Simulation summary

Formula & Space group & Case & Functional & Result \\
\hline
NbMn & No. 65 & - & DFT (PBEsol) & magnetic moment 0.25 μ_B/atom \\
Hf$_{2}$Ti$_{2}$C$_{3}$N & No. 166 & uniaxially strained by -3% along [0001] & PET-OMAD-S (machine-learned potential) & mean atomic volume 10.7 Å³ per atom \\
VReS4 & P-6m2 & +1.5% biaxial strain in the (0001) plane & DFT (LDA) & electronic density of states near the Fermi level (within about 0.2 eV) 0.881 states/eV per atom \\
WMoSe$_{4}$ & - & nanosheet & DFT (PBEsol) & enthalpy of formation -0.53 eV per atom \\